Simulation summary

compound, space group, system, method, remark, result
the gas-phase dissociative ionization e⁻ + WSCl2 → WSCl + Cl⁺ + 2 e⁻, -, -, ωB97M-V//ωB97X-D3(BJ), not checked against measurements; a ground state's spin is unsure, 0 K thermochemical limit for the reaction 17.53 eV
Cl on the O site of an amorphous Al2O3 film stacked between Ru(0001) electrodes, -, "interface 1, 2.0 Å from the electrode's outermost plane, site bonded to 2 Al and 1 Ru, 10.5×10¹³ /cm²", r²SCAN, one site in one model; the defect moves or rebonds away from this site; only its sign was checked against measurements, electron Schottky barrier shift (positive if the effective work function rises) -0.51 eV
"wurtzite AlN doped with Zr (6.25% of cation sites), charge-compensated by cation vacancies (2.08% of cation sites)", -, "(0001) thin film under -3% biaxial strain, one quasirandom Al44Zr3N48 supercell", HSE06 on r2SCAN+rVV10 geometries, this method missed its lab check, calculated band gap (counting any defect levels) 3.68 eV
HZO, Cmmm, zinc on the zirconium site, DD-RSH-CAM, -, "nearest-neighbor Zn-O distance (charge state -2) 2.14 Å; Δr(Zn) from the lattice site, q = -2 0.02 Å"